Simulation summary

CAM-B3LYP run on Bi2Ti4O11 [No. 12] finished: theoretical electronic band gap = 6.61 eV [experiment: Bi2Ti4O11 (monoclinic, C2/c): optical gap 3.24 eV (powder, UV-Vis diffuse reflectance)]
r2SCAN meta-GGA run on HgBe4S5 [No. 119] finished: cell volume per atom = 16.3 Å3/atom